First-principles data

1. ordered GeZnSe0.5Te1.5 (P4/mmm, no. 123): LDA heat of formation -0.1 eV/atom
2. Ti4V4CN7 (Amm2, no. 38): PBEsol unit-cell parameter a 4.161 angstrom, b 8.320 angstrom, c 8.330 angstrom, ρ 5.819 g cm⁻³, mean distance to the closest neighbouring atom 2.052 angstrom
3. CsRb4 (C2/m): r²SCAN (remark: doubtful) electronic density of states at the Fermi level N(E_F) 0.803 states/eV per atom
4. ordered ScIn0.5Ga0.5O3 (P-3m1, no. 164): PBEsol harmonic average of the effective mass of holes over crystal directions 0.653 m_e
5. rock-salt lithium chloride, (110)-plane biaxial strain: +4.5%, cell clamped out of plane: B3LYP+D3(BJ) theoretical E_g^dir 7.727 eV [measured: unstrained LiCl (Fm-3m): band gap = 9.5 eV (approximate, exciton absorption not clearly separated, optical absorption)]
6. Tm5Mn6Co13C6 (P6/mmm, no. 191): PBE volume per atom 12 Å³/atom
7. ScPb2BiO6 (Amm2): TPSS heat of formation -1.7 eV/atom
8. Cd3PBi (Pmm2, no. 25): MS2 density of states within about 0.2 eV of the Fermi energy 0.221 states/eV per atom
9. copper disulphide (CuS2) (Pnnm, no. 58), +1.5% uniaxial deformation along [100], cell otherwise fixed: PBE density of states within about 0.2 eV of the Fermi energy 0.452 states/eV per atom, E_strain 1.423 meV per atom, uniaxial stress σ (positive in tension) 2.019 GPa
10. ordered Zr0.5Ti0.5Se2, two-dimensional (2D) nanosheet: GFN1-xTB (tight binding) theoretical bandgap 0.0 eV
11. ordered In0.5Al0.5As0.5Sb0.5 (Pmm2, no. 25): LDA volume per atom 28 Å³/atom
12. Sr2ScTaO6 (Amm2, no. 38): PBE harmonic average of the effective mass of holes over crystal directions 1.490 m_e